Computed values

Pb2Zn4SSe5 [P3m1] by HSE06 → formation energy -0.67 eV per atom
Cr6GaGe [Pm-3, #200], biaxially strained by +1.2% in the (001) plane by r²SCAN-L → calculated band gap 0.00 eV
IrSi2 [C2/m, #12] by MACE-MPA-0 (machine-learned potential) → formation energy -0.46 eV per atom
Mg4Nb2O9 [P63/m, #176] by r2SCAN → calculated band gap 4.46 eV
Ni2In-type CaH2 [P63/mmc], started as Cmcm by PBEsol → strong optical absorption onset E_onset at 10 μm⁻¹ 2.244 eV, reflectance at 589 nm 24.97 %, index of refraction at 589 nm 2.982, 589 nm extinction coefficient 0.202, index of refraction at 193 nm 1.267, 193 nm extinction coefficient 1.498
TaTi2C2 [P63/mmc, #194] by MACE-MPA-0 (machine-learned potential) → frequency of the lowest Γ-point optical mode (negative values denote imaginary frequencies) -54.22 1/cm
MnPt6Zn [P4/mmm, #123] by LDA+SOC → net spin moment 0.47 Bohr magnetons per atom
Y6Sc2CN [P4/mmm, #123] by OFR2 → formation energy -0.40 eV per atom